Relaxed structures from a DFT study of these cases:
- a Si dangling bond (backed by three C) with added OH near the interface of nitrided SiO2 on the polar faces of 4H-SiC
- a Si dangling bond (backed by three C) near the interface of nitrided SiO2 on the polar faces of 4H-SiC

They can include metastable forms and reference structures, such as a clean host or a free molecule. Learned potentials proposed many of the starting structures, and made any amorphous part.

A periodic cell (C83H3N13O63Si122, charge +1, net moment 1 μB), relaxed in r2SCAN:
284
Lattice="11.0972 0 0 -0.4268 11.089 0 -0.4669 -0.38 26.8402" pbc="T T T"
C 7.989 0.701 0.542
C 2.029 2.058 0.712
C 3.287 7.285 0.688
C 0.212 7.946 0.681
C 10.132 2.939 0.793
C 6.343 6.513 0.751
N 5.008 1.376 0.923
C 1.218 5.056 0.863
N 8.378 8.785 0.887
N 5.409 9.566 0.866
N 2.453 10.25 0.942
N 10.546 10.97 0.897
N 7.097 3.607 0.971
N 4.195 4.283 0.973
N 9.252 5.823 1.008
Si 7.107 10.009 1.246
Si 9.73 1.136 1.3
Si 6.684 1.9 1.344
Si 5.031 7.854 1.272
Si 1.997 8.553 1.327
Si 10.049 9.29 1.289
Si 1.579 0.325 1.353
Si 3.759 2.586 1.355
Si 0.766 3.33 1.419
Si 8.779 4.133 1.424
Si 5.844 4.775 1.43
Si 2.947 5.512 1.421
Si 8.053 7.076 1.399
Si 4.142 10.758 1.355
Si -0.155 6.247 1.46
C 1.581 0.377 3.248
C 9.687 1.132 3.211
C 6.713 1.855 3.241
C 4.996 7.771 3.194
C 1.996 8.495 3.227
C 10.129 9.237 3.208
C 7.132 10.027 3.183
C 4.145 10.732 3.248
C 3.716 2.59 3.257
C 0.748 3.332 3.29
C 8.834 4.086 3.296
C 5.858 4.827 3.3
C 2.885 5.562 3.293
C -0.117 6.286 3.315
C 7.982 7.056 3.278
Si 8.839 10.487 3.84
Si 6.279 0.14 3.874
Si 3.289 0.869 3.887
Si 0.301 1.604 3.88
Si 8.409 2.352 3.885
Si 5.428 3.088 3.894
Si 2.455 3.827 3.908
Si 10.549 4.559 3.917
Si 7.559 5.327 3.917
Si 4.585 6.062 3.9
Si 1.593 6.785 3.904
Si 9.692 7.537 3.901
Si 6.702 8.298 3.855
Si 3.713 9.007 3.859
Si 0.723 9.74 3.869
C 6.279 0.136 5.779
C 3.293 0.871 5.785
C 0.303 1.604 5.775
C 8.415 2.349 5.782
C 5.436 3.091 5.787
C 2.451 3.832 5.795
C 10.552 4.567 5.8
C 7.561 5.322 5.801
C 4.583 6.061 5.791
C 1.59 6.788 5.797
C 9.691 7.535 5.791
C 6.698 8.28 5.768
C 3.714 9.002 5.771
C 0.73 9.734 5.771
C 8.839 10.477 5.751
Si 1.586 0.368 6.395
Si 9.694 1.106 6.39
Si 6.711 1.856 6.413
Si 3.732 2.597 6.408
Si 0.741 3.332 6.404
Si 8.838 4.081 6.404
Si 5.857 4.82 6.418
Si 2.881 5.559 6.411
Si -0.124 6.3 6.408
Si 7.983 7.046 6.415
Si 4.999 7.78 6.414
Si 2.012 8.51 6.419
Si 10.121 9.254 6.408
Si 7.133 9.995 6.402
Si 4.146 10.726 6.409
C 1.586 0.365 8.279
C 9.691 1.103 8.272
C 6.708 1.862 8.306
C 3.735 2.603 8.29
C 0.738 3.336 8.287
C 8.829 4.09 8.28
C 5.851 4.821 8.309
C 2.88 5.561 8.293
C -0.132 6.309 8.288
C 7.983 7.045 8.31
C 4.995 7.777 8.309
C 2.007 8.512 8.319
C 10.121 9.26 8.305
C 7.13 9.994 8.3
C 4.141 10.727 8.308
Si -0.113 -0.108 8.937
Si 7.99 0.626 8.937
Si 5.002 1.364 8.941
Si 2.039 2.077 8.891
Si 10.097 2.836 8.868
Si 7.135 3.591 8.938
Si 1.168 5.093 8.892
Si 9.271 5.804 8.938
Si 6.277 6.544 8.947
Si 8.416 8.77 8.944
Si 5.425 9.493 8.947
Si 4.15 4.326 8.95
Si 3.291 7.277 8.956
Si 0.295 8.02 8.954
Si 2.434 10.234 8.956
C 10.086 2.837 10.717
C -0.107 -0.096 10.842
C 7.989 0.633 10.835
C 4.993 1.368 10.836
C 2.047 2.069 10.752
C 7.14 3.599 10.833
C 1.165 5.109 10.753
C 9.271 5.805 10.842
C 6.277 6.547 10.842
C 8.416 8.781 10.839
C 5.415 9.486 10.846
C 4.149 4.331 10.859
C 3.279 7.272 10.861
C 0.28 8.019 10.863
C 2.425 10.231 10.867
Si 0.729 3.339 11.16
Si 9.708 1.148 11.447
Si 8.864 4.068 11.449
Si 1.589 0.398 11.514
Si 6.699 1.877 11.452
Si 3.704 2.605 11.474
Si 5.866 4.826 11.491
Si 2.843 5.543 11.499
Si -0.122 6.28 11.501
Si 7.987 7.054 11.457
Si 4.983 7.755 11.495
Si 1.983 8.499 11.496
Si 10.118 9.285 11.489
Si 7.118 10.001 11.469
Si 4.14 10.731 11.471
C 0.737 3.327 12.884
C 9.726 1.171 13.341
C 6.686 1.885 13.318
C 7.992 7.07 13.328
C 3.692 2.614 13.379
C 8.904 4.051 13.361
C 5.91 4.835 13.403
C 2.826 5.504 13.432
C -0.125 6.253 13.45
C 4.965 7.724 13.406
C 1.969 8.487 13.378
C 10.116 9.315 13.396
C 7.108 10.001 13.357
C 4.139 10.715 13.36
C 1.595 0.418 13.5
Si 0.357 1.841 13.913
Si 8.407 2.362 13.94
Si 2.212 3.739 13.905
Si -0.373 4.385 13.918
Si 7.668 5.335 13.949
Si 3.682 8.985 13.928
Si 6.258 0.162 13.963
Si 3.336 0.893 14.023
Si 5.425 3.132 14.007
Si 9.68 7.589 13.979
Si 6.678 8.261 13.99
Si 8.804 10.554 13.962
Si 4.552 5.965 14.066
Si 1.569 6.735 14.099
Si 0.721 9.747 14.088
C 0.735 3.3 15.207
O 3.646 0.972 15.644
O 8.389 2.197 15.576
O 7.99 5.432 15.554
O 6.653 8.188 15.627
O 3.516 8.926 15.559
O 8.567 10.753 15.592
N 6.305 0.412 15.705
O 4.542 5.681 15.703
N 9.538 7.772 15.685
N 5.381 3.111 15.763
N 0.757 9.434 15.83
N 1.651 6.799 15.872
H 5.835 8.42 16.082
Si 7.931 0.758 16.213
Si 5.064 1.473 16.312
H 0.719 3.275 16.296
Si 2.151 8.439 16.311
Si 9.006 6.321 16.45
Si 5.019 4.506 16.748
O 10.386 5.447 16.703
Si -0.604 8.78 16.717
Si 0.631 6.258 17.194
O 6.136 5.192 17.711
O 0.062 7.693 17.737
O 7.923 0.877 17.788
O 3.927 3.939 17.844
O 8.273 6.748 17.791
O 2.628 8.43 17.831
O 9.772 9.694 17.836
O 4.916 1.525 17.925
Si 6.899 6.358 18.533
O 1.179 5.656 18.617
O 5.984 7.695 18.678
O 0.3 0.649 18.834
Si 4.007 2.599 18.772
O 2.528 1.994 18.983
Si 10.024 10.473 19.229
Si 7.634 0.392 19.296
O 6.039 10.348 19.335
Si 2.49 8.855 19.374
O 2.096 10.423 19.381
Si 1.738 0.74 19.582
O 9.018 -0.238 19.801
Si 5.558 8.84 19.752
O 7.435 5.818 19.952
Si 0.696 6.376 20.035
O 3.969 8.77 20.006
O 10.154 6.22 20.122
O 1.451 7.835 20.098
O 7.423 1.741 20.153
O 4.644 2.824 20.229
O -0.364 9.802 20.563
Si 8.813 5.53 20.759
O 8.936 3.902 20.876
O 6.256 8.441 21.145
O 1.429 0.857 21.183
Si 7.933 2.716 21.356
O 1.206 5.648 21.394
Si 5.14 2.621 21.751
Si 0.219 10.664 21.834
O 6.561 3.385 21.926
O 5.439 1.073 22.151
O 8.585 6.154 22.224
O 7.595 10.435 22.165
O 8.672 1.841 22.508
Si 6.614 9.207 22.507
O 10.534 0.032 22.778
O 3.993 3.121 22.759
O 1.27 9.892 22.8
Si 8.981 0.328 23.003
Si 1.305 5.78 22.997
O 5.306 9.803 23.241
O 2.362 6.919 23.442
Si 5.28 0.233 23.525
Si 7.736 6.619 23.494
O 7.344 8.173 23.467
O 1.838 4.373 23.559
O 6.403 5.713 23.664
O -0.087 6.131 23.731
O 3.721 0.223 23.87
Si 3.193 3.662 24.042
Si 2.041 10.352 24.157
O 8.634 0.012 24.573
O 4.597 7.319 24.716
O 6.142 0.86 24.771
O 4.207 4.681 24.788
Si 5.305 5.861 24.828
O 8.641 6.535 24.814
Si 2.999 7.524 24.788
O 2.576 9.057 24.941
O 1.509 0.127 25.125
O 2.656 2.533 25.073
Si 10.132 6.051 25.086
O -0.051 2.157 25.204
O 8.268 2.37 25.348
Si 7.603 0.865 25.502
O 9.989 4.47 25.461
Si 1.427 1.651 25.671
Si 9.736 2.911 25.81
O 2.525 6.698 26.119
O -0.281 7.146 26.117
O 6.144 5.857 26.208
H 0.795 4.682 26.612

A periodic cell (C83H3N13O63Si122), relaxed in HSE06:
284
Lattice="11.0972 0 0 -0.4268 11.089 0 -0.4669 -0.38 26.8402" pbc="T T T"
C 7.991 0.699 0.561
C 2.033 2.06 0.73
C 3.289 7.291 0.707
C 0.205 7.943 0.695
C 10.131 2.938 0.82
C 6.338 6.516 0.766
N 5.008 1.376 0.949
C 1.215 5.058 0.886
N 8.374 8.785 0.912
N 5.407 9.565 0.893
N 10.546 10.968 0.92
N 7.096 3.607 0.995
N 4.195 4.283 0.997
N 9.248 5.822 1.031
N 2.451 10.248 0.965
Si 9.732 1.132 1.328
Si 5.027 7.853 1.306
Si 10.047 9.286 1.316
Si 7.104 10.006 1.277
Si 1.579 0.323 1.379
Si 6.684 1.901 1.37
Si 3.762 2.588 1.385
Si 0.767 3.331 1.444
Si 2.947 5.516 1.445
Si 8.047 7.075 1.423
Si 1.992 8.549 1.35
Si 4.14 10.757 1.386
Si 8.776 4.135 1.453
Si 5.843 4.777 1.456
Si -0.161 6.248 1.486
C 9.684 1.132 3.229
C 4.993 7.772 3.216
C 1.992 8.496 3.244
C 10.126 9.237 3.225
C 7.129 10.029 3.202
C 1.579 0.378 3.265
C 6.711 1.855 3.259
C 3.713 2.59 3.277
C 0.747 3.332 3.309
C 8.832 4.087 3.317
C 5.856 4.828 3.319
C 2.883 5.564 3.311
C -0.12 6.287 3.335
C 7.978 7.056 3.295
C 4.142 10.732 3.269
Si 6.277 0.139 3.893
Si 3.287 0.869 3.906
Si 0.3 1.603 3.898
Si 8.408 2.351 3.904
Si 5.428 3.088 3.912
Si 2.454 3.828 3.926
Si 10.548 4.56 3.936
Si 7.557 5.328 3.936
Si 4.583 6.062 3.919
Si 1.59 6.786 3.921
Si 9.689 7.537 3.919
Si 6.698 8.297 3.874
Si 3.709 9.005 3.878
Si 0.722 9.737 3.886
Si 8.838 10.485 3.859
C 6.275 0.137 5.791
C 3.289 0.872 5.797
C 0.299 1.606 5.787
C 8.411 2.35 5.794
C 5.432 3.092 5.798
C 2.447 3.833 5.806
C 10.548 4.568 5.812
C 7.556 5.324 5.813
C 4.58 6.062 5.803
C 1.586 6.79 5.808
C 9.686 7.537 5.802
C 6.694 8.282 5.78
C 3.709 9.002 5.783
C 0.726 9.735 5.781
C 8.835 10.479 5.763
Si 1.58 0.369 6.403
Si 9.689 1.108 6.399
Si 6.706 1.859 6.422
Si 3.727 2.599 6.416
Si 0.735 3.334 6.414
Si 8.832 4.084 6.412
Si 5.851 4.823 6.427
Si 2.875 5.562 6.42
Si -0.13 6.303 6.416
Si 7.977 7.05 6.424
Si 4.993 7.783 6.423
Si 2.006 8.512 6.427
Si 10.116 9.257 6.417
Si 7.128 9.998 6.412
Si 4.14 10.728 6.418
C 1.582 0.364 8.282
C 9.688 1.103 8.277
C 6.705 1.862 8.31
C 3.732 2.604 8.293
C 0.735 3.336 8.293
C 8.825 4.09 8.284
C 5.846 4.821 8.314
C 2.876 5.562 8.297
C -0.136 6.309 8.291
C 7.979 7.046 8.316
C 4.991 7.777 8.313
C 2.003 8.511 8.323
C 10.117 9.261 8.309
C 7.126 9.994 8.304
C 4.138 10.727 8.313
Si -0.118 -0.105 8.936
Si 7.984 0.629 8.935
Si 4.995 1.366 8.939
Si 2.034 2.078 8.887
Si 10.09 2.838 8.865
Si 7.129 3.593 8.937
Si 4.143 4.327 8.95
Si 1.162 5.096 8.889
Si 9.265 5.806 8.936
Si 6.271 6.546 8.946
Si 8.41 8.773 8.943
Si 5.418 9.496 8.946
Si 3.285 7.279 8.955
Si 0.289 8.022 8.953
Si 2.428 10.236 8.955
C 2.044 2.068 10.746
C 10.082 2.836 10.712
C 1.162 5.109 10.748
C -0.111 -0.096 10.839
C 7.985 0.633 10.831
C 4.99 1.367 10.832
C 7.136 3.598 10.829
C 9.267 5.804 10.838
C 6.274 6.546 10.839
C 8.412 8.781 10.835
C 5.411 9.485 10.843
C 4.145 4.33 10.857
C 3.274 7.27 10.858
C 0.275 8.018 10.86
C 2.42 10.23 10.864
Si 0.729 3.335 11.139
Si 9.706 1.145 11.434
Si 6.697 1.874 11.438
Si 8.863 4.065 11.436
Si 7.985 7.052 11.444
Si 1.587 0.396 11.501
Si 3.702 2.602 11.46
Si 5.864 4.823 11.479
Si 2.841 5.541 11.487
Si -0.123 6.277 11.489
Si 4.98 7.752 11.482
Si 1.981 8.495 11.482
Si 10.116 9.282 11.477
Si 7.116 9.999 11.455
Si 4.137 10.728 11.458
C 0.73 3.329 12.862
C 9.723 1.172 13.329
C 6.68 1.886 13.306
C 8.9 4.051 13.348
C 7.988 7.07 13.317
C 7.102 10.002 13.343
C 4.132 10.713 13.348
C 3.685 2.615 13.368
C 5.906 4.834 13.394
C 2.82 5.501 13.422
C -0.132 6.252 13.438
C 4.959 7.721 13.395
C 1.962 8.485 13.368
C 10.11 9.315 13.385
C 1.589 0.419 13.488
Si 6.252 0.163 13.94
Si 0.354 1.841 13.886
Si 8.404 2.36 13.919
Si 2.206 3.736 13.878
Si -0.377 4.382 13.891
Si 7.667 5.334 13.929
Si 3.677 8.981 13.909
Si 8.798 10.555 13.942
Si 3.332 0.892 14
Si 5.419 3.13 13.986
Si 4.548 5.96 14.048
Si 9.678 7.586 13.959
Si 6.674 8.262 13.967
Si 1.563 6.731 14.08
Si 0.717 9.746 14.064
C 0.73 3.299 15.175
O 7.994 5.433 15.535
O 3.509 8.919 15.541
O 3.642 0.972 15.623
O 8.382 2.197 15.556
O 6.641 8.197 15.604
O 8.557 10.754 15.573
N 6.298 0.415 15.684
N 5.373 3.109 15.747
O 4.536 5.671 15.689
N 9.539 7.769 15.67
N 0.752 9.431 15.808
N 1.642 6.797 15.858
H 5.817 8.43 16.039
Si 7.922 0.76 16.183
Si 5.057 1.474 16.285
H 0.713 3.271 16.262
Si 2.14 8.436 16.28
Si 9.007 6.319 16.429
Si 5.017 4.502 16.729
O 10.382 5.446 16.696
Si -0.6 8.775 16.694
Si 0.624 6.26 17.177
O 6.13 5.192 17.697
O 0.057 7.691 17.721
O 7.914 0.875 17.762
O 3.937 3.936 17.842
O 8.267 6.74 17.77
O 2.606 8.446 17.805
O 9.799 9.698 17.822
O 4.906 1.52 17.9
Si 6.899 6.35 18.515
O 1.166 5.66 18.608
O 5.988 7.684 18.683
O 0.29 0.662 18.829
Si 4.004 2.588 18.752
O 2.522 1.989 18.958
Si 10.026 10.477 19.213
Si 7.63 0.381 19.261
Si 2.477 8.859 19.345
O 6.036 10.339 19.308
O 2.08 10.424 19.377
Si 1.731 0.744 19.568
Si 5.549 8.839 19.733
O 9.008 -0.255 19.765
O 7.44 5.811 19.933
Si 0.688 6.382 20.022
O 3.959 8.772 19.969
O 7.422 1.721 20.134
O 10.149 6.211 20.122
O 1.441 7.84 20.075
O 4.624 2.784 20.222
O -0.37 9.83 20.563
Si 8.809 5.512 20.745
O 8.927 3.884 20.847
O 6.226 8.463 21.141
O 1.429 0.877 21.166
Si 7.921 2.703 21.33
O 1.194 5.677 21.396
Si 5.132 2.609 21.742
Si 0.216 10.694 21.828
O 6.55 3.38 21.886
O 5.448 1.074 22.171
O 8.574 6.109 22.22
O 7.625 10.416 22.159
O 8.645 1.837 22.495
Si 6.625 9.207 22.5
O 10.534 0.071 22.771
O 3.998 3.118 22.756
O 1.264 9.931 22.801
Si 8.977 0.335 23.002
Si 1.297 5.781 22.999
O 5.343 9.816 23.261
O 7.354 8.15 23.431
Si 5.297 0.236 23.546
O 1.847 4.368 23.523
Si 7.739 6.598 23.49
O 2.34 6.919 23.462
O 6.404 5.705 23.686
O -0.087 6.108 23.755
O 3.738 0.212 23.881
Si 3.192 3.664 24.033
Si 2.04 10.365 24.162
O 8.625 0.018 24.567
O 4.585 7.319 24.686
O 6.149 0.865 24.792
O 4.2 4.686 24.777
Si 5.295 5.868 24.837
O 8.647 6.533 24.805
Si 2.991 7.527 24.799
O 2.559 9.058 24.93
O 1.52 0.145 25.132
O 2.649 2.547 25.07
Si 10.13 6.047 25.11
O -0.045 2.17 25.233
O 8.282 2.361 25.368
Si 7.61 0.863 25.523
O 9.979 4.47 25.49
Si 1.434 1.662 25.692
Si 9.74 2.911 25.844
O 2.546 6.72 26.143
O -0.296 7.138 26.144
O 6.105 5.877 26.226
H 0.788 4.685 26.638
